| compound | system | theory | remark | increase in Gibbs energy at 25 °C across the pair of points setting the barrier in ωB97M-V [kJ/mol] |
|---|---|---|---|---|
| Ti-O bond breaking by acid hydrolysis (H$_{3}$O⁺, aqueous) in the Ti(OH)$_{3}$-OTi(OH)$_{3}$ cluster model of TiO$_{2}$ | 1 M etchant, +3 explicit H2O, hydrolytic cleavage | B3LYP-D4/C-PCM | this method missed its lab check; the metal has fewer neighbors than in many solids, so may react far more easily than its film; the metal may hold too few waters; ωB97M-V's barriers on metals are below measured ones; forms with a further bridge, which can be much lower, were left out | 43.6 |
| the aqueous cleavage of the Si-O bond of Si(OH)2-O in the ring Si(OH)2O(Si(OH)2O)2 (a cluster model of strained SiO2) by water (helped by H3PO4) | 3 further explicit waters, etchant at 1 mol/L, associative path | B3LYP-D4/C-PCM | this method missed its lab check | 54.6 |
| In-P bond breaking by acid hydrolysis (H$_{3}$O⁺, aqueous) in the In(OH)$_{2}$(H$_{2}$O)-PH$_{2}$ cluster model of InP | 1 M etchant, +3 explicit H2O, hydrolytic cleavage | B3LYP-D4/C-PCM | this method missed its lab check; the metal has fewer neighbors than in many solids, so may react far more easily than its film; the metal may hold too few waters; ωB97M-V's barriers on metals are below measured ones | 85.7 |
| Si(OH)$_{2}$F-SiH$_{3}$ + CH3CO3H reaction (aqueous Si-Si oxidation, cluster model of Si) | with 3 extra water molecules treated explicitly, 1 mol L⁻¹ etchant, oxidation via a multistep mechanism | B3LYP-D4/C-PCM | this method missed its lab check | 45.8 |
| aqueous cleavage of the Si-O bond of Si(CH=CH2)(OH)2-OSiH3 (a cluster model of a low-k film or a silane's monolayer) by acid hydrolysis with H3O⁺ | 3 additional explicit H₂O, etchant at 1 mol L⁻¹, associative reaction path | B3LYP-D4/C-PCM | this method missed its lab check; a structure keeps a stray imaginary mode; probably too high, as the hydronium must stay beside the bond | 98.7 |
| SiH$_{2}$(OH)-SiH$_{2}$OH + CH3CO3H reaction (aqueous Si-Si oxidation, cluster model of Si) | with 3 extra water molecules treated explicitly, 1 mol L⁻¹ etchant, oxidation via a multistep mechanism | B3LYP-D4/C-PCM | this method missed its lab check | 61.6 |
| Si–Br bond-breaking reaction of SiH$_{3}$-Br with water in the aqueous phase | associative route in pure H₂O, 3 explicit waters in addition to the reactants | B3LYP-D4/C-PCM | this method missed its lab check; rough, as its top isn't a saddle | 23.7 |
| B–O bond cleavage in B(OH)F-OSi(OH)$_{3}$ (a borosilicate glass cluster model) by OH⁻ in aqueous solution | 3 additional explicit H₂O, etchant at 1 mol L⁻¹, associative reaction path | B3LYP-D4/C-PCM | this method missed its lab check | 63.5 |
| aqueous cleavage of the In-O bond of In(OH)2(H2O)-OZn(OH)(H2O)2 (a cluster model of an oxide of In, Ga, Zn or Sn, such as IGZO or ITO) by F⁻ | plus 3 explicit H2O, etchant conc. 1 M, route beginning with attachment of the incoming group to the metal | B3LYP-D4/C-PCM | this method missed its lab check; the metal has fewer neighbors than in many solids, so may react far more easily than its film; the metal may hold too few waters; ωB97M-V's barriers on metals are below measured ones; forms with a further bridge, which can be much lower, were left out | 29.9 |
| Zn–O bond scission in Zn(OH)(H$_{2}$O)$_{2}$–OSn(OH)$_{3}$ by the HF$_{2}$⁻ ion in water (cluster model of In-, Ga-, Zn- or Sn-based oxides like IGZO or ITO) | plus 3 explicit H2O, etchant conc. 1 M, route beginning with attachment of the incoming group to the metal | B3LYP-D4/C-PCM | this method missed its lab check; the metal has fewer neighbors than in many solids, so may react far more easily than its film; the metal may hold too few waters; ωB97M-V's barriers on metals are below measured ones; forms with a further bridge, which can be much lower, were left out | 38.9 |
| the aqueous cleavage of the B-N bond of B(OH)2-NHB(NH2)2 (a cluster model of boron nitride) by water (helped by H3PO4) | 3 further explicit waters, etchant at 1 mol/L, associative path | B3LYP-D4/C-PCM | this method missed its lab check | 50.3 |
| cleavage of the Si–O bond by aqueous OH⁻ in the Si(OH)$_{3}$-OSiH$_{3}$ cluster model of SiO$_{2}$ | 1 further explicit water, etchant at 1 mol/L, associative path | B3LYP-D4/C-PCM | this method missed its lab check; with so few waters the separated reactants lie too high, so the etchant seems too reactive | 61.8 |
| Ge–Ge bond oxidation in Ge(GeH$_{3}$)$_{2}$F-GeH$_{3}$ (a germanium cluster model) by H$_{2}$O$_{2}$ in aqueous solution | with 3 extra water molecules treated explicitly, 1 mol L⁻¹ etchant, oxidation via a multistep mechanism | B3LYP-D4/C-PCM | this method missed its lab check; ωB97M-V's barriers for Ge and SiGe are far above those from measured etch rates | 118.6 |
| wet-chemical oxidation of SiGe by aqueous peracetic acid as modeled at the Si-H bond of the Si(GeH$_{3}$)(SiH$_{3}$)(OH)-H cluster | with 3 extra water molecules treated explicitly, 1 mol L⁻¹ etchant, oxidation via a multistep mechanism | B3LYP-D4/C-PCM | this method missed its lab check | 83.1 |
| OH⁻ attack on Ge(SiH$_{3}$)$_{2}$F–H (molecular model of SiGe) in water with rupture of the Ge–H bond | 3 additional explicit H₂O, etchant at 1 mol L⁻¹, associative reaction path | B3LYP-D4/C-PCM | this method missed its lab check; ωB97M-V's barriers for Ge and SiGe are far above those from measured etch rates | 95.5 |
| the aqueous cleavage of the Si-N bond of Si(NH2)3-N(CH3)2 (a cluster model of SiCN) by HF with H3O⁺ | 3 further explicit waters, etchant at 1 mol/L, its parts already together, associative path | B3LYP-D4/C-PCM | this method missed its lab check; probably overstates the barrier, as another protonated group would leave first; ωB97M-V's Si-N barriers are far below those from measured etch rates | 31.6 |
| neutral Ge–Si bond hydrolysis in GeH(GeH$_{3}$)(SiH$_{3}$)–SiH$_{3}$ (SiGe cluster model) in water | direct pathway with no adduct intermediate, in pure water, 3 extra water molecules treated explicitly | B3LYP-D4/C-PCM | this method missed its lab check; ωB97M-V's barriers for Ge and SiGe are far above those from measured etch rates | 206.6 |
| the aqueous cleavage of the Si-O bond of Si(OH)3-OAs(OH)2 (a cluster model of arsenic-doped oxide) by water | 3 further explicit waters, in pure water, associative path | B3LYP-D4/C-PCM | this method missed its lab check | 78.5 |
| aqueous cleavage of the Si-O bond of SiF3-OSO2OH (a cluster model of SiO2 in sulfuric acid) by H3PO4 | 3 additional explicit H₂O, etchant at 1 mol L⁻¹, associative reaction path | B3LYP-D4/C-PCM | this method missed its lab check | 33.6 |
| aqueous Ge(GeH$_{3}$)$_{2}$(OH)-H + HF$_{2}$⁻ reaction (Ge–H scission in a cluster model of Ge) | 3 additional explicit H₂O, etchant at 1 mol L⁻¹, associative reaction path | B3LYP-D4/C-PCM | this method missed its lab check; ωB97M-V's barriers for Ge and SiGe are far above those from measured etch rates | 121.9 |
| attack by H$_{2}$O$_{2}$, with retention of its O–O bond, that ruptures the W–O bond of a WO$_{2}$(OH)-OWO$_{2}$OH cluster representing WO$_{3}$ in aqueous medium | plus 3 explicit H2O, etchant conc. 1 M, route beginning with attachment of the incoming group to the metal | B3LYP-D4/C-PCM | this method missed its lab check; a lower path may exist; the metal has fewer neighbors than in many solids, so may react far more easily than its film; the metal may hold too few waters; ωB97M-V's barriers on metals are below measured ones; forms with a further bridge, which can be much lower, were left out | 52.8 |
| the aqueous cleavage of the Si-O bond of SiH(SiH3)2-OH (a cluster model of silicon) by F⁻ | 3 further explicit waters, etchant at 1 mol/L, associative path | B3LYP-D4/C-PCM | this method missed its lab check | 88.4 |
| the aqueous cleavage of the Si-Si bond of Si(SiH3)(SnH3)(OH)-SiH3 (a cluster model of SiGeSn) by HF2⁻ | 3 further explicit waters, etchant at 1 mol/L, associative path | B3LYP-D4/C-PCM | this method missed its lab check; B3LYP-D4 and ωB97M-V disagree, so the saddle may be misplaced | 119.0 |
| cleavage of the Ge–Si bond by HF in water for the GeH(GeH$_{3}$)$_{2}$-SiH$_{3}$ cluster model of SiGe | microsolvated by 3 additional H2O, c(etchant) = 1 mol/L, direct path without an adduct | B3LYP-D4/C-PCM | this method missed its lab check; ωB97M-V's barriers for Ge and SiGe are far above those from measured etch rates | 196.3 |
| cleavage of the Al–Sb bond by H$_{3}$PO$_{4}$ in water for the Al(OH)$_{2}$(H$_{2}$O)-SbH$_{2}$ cluster model of AlSb | plus 3 explicit H2O, etchant conc. 1 M, route beginning with attachment of the incoming group to the metal | B3LYP-D4/C-PCM | this method missed its lab check; the metal has fewer neighbors than in many solids, so may react far more easily than its film; the metal may hold too few waters; ωB97M-V's barriers on metals are below measured ones | 43.1 |
| aqueous cleavage of the Si-O bond of Si(C3H7)(OH)2-OSiH3 (a cluster model of a low-k film or a silane's monolayer) by F⁻ | 3 additional explicit H₂O, etchant at 1 mol L⁻¹, associative reaction path | B3LYP-D4/C-PCM | this method missed its lab check | 82.2 |
| aqueous-phase reaction of H$_{3}$PO$_{4}$, aided by H$_{3}$O⁺, with the silicon nitride model compound Si(NH$_{2}$)$_{3}$-NH$_{2}$ to break the Si–N bond | reactants plus 3 explicit H2O, preformed etchant complex conc. 1 M, associative mechanism | B3LYP-D4/C-PCM | this method missed its lab check; probably overstates the barrier, as another protonated group would leave first; ωB97M-V's Si-N barriers are far below those from measured etch rates | 83.2 |
| cleavage of the Ge–Sn bond by HF in water for the GeH$_{3}$-SnH$_{3}$ cluster model of GeSn | microsolvated by 3 additional H2O, c(etchant) = 1 mol/L, direct path without an adduct | B3LYP-D4/C-PCM | this method missed its lab check | 144.5 |
| NH$_{3}$-mediated Si–N bond cleavage in the Si(NH$_{2}$)$_{2}$(OH)-NHSiH$_{3}$ cluster model of SiN_x in water | 3 additional explicit H₂O, etchant at 1 mol L⁻¹, associative reaction path | B3LYP-D4/C-PCM | this method missed its lab check; ωB97M-V's Si-N barriers are far below those from measured etch rates | 95.1 |
| cleavage of the Ta–O bond by NH$_{3}$ in water for the TaO(OH)$_{2}$-OTaO(OH)$_{2}$ cluster model of Ta$_{2}$O$_{5}$ | plus 3 explicit H2O, etchant conc. 1 M, route beginning with attachment of the incoming group to the metal | B3LYP-D4/C-PCM | this method missed its lab check; the metal has fewer neighbors than in many solids, so may react far more easily than its film; the metal may hold too few waters; ωB97M-V's barriers on metals are below measured ones; forms with a further bridge, which can be much lower, were left out | 61.8 |
| aqueous cleavage of the Ge-N bond of Ge(OH)3-NHGeH3 (a cluster model of germanium oxynitride) by H3PO4 | 3 additional explicit H₂O, etchant at 1 mol L⁻¹, associative reaction path | B3LYP-D4/C-PCM | this method missed its lab check | 42.8 |
| cleavage of the In–As bond by HF in water for the InCl$_{2}$(H$_{2}$O)-AsH$_{2}$ cluster model of InAs | plus 3 explicit H2O, etchant conc. 1 M, route beginning with attachment of the incoming group to the metal | B3LYP-D4/C-PCM | this method missed its lab check; the metal has fewer neighbors than in many solids, so may react far more easily than its film; the metal may hold too few waters; ωB97M-V's barriers on metals are below measured ones | 58.9 |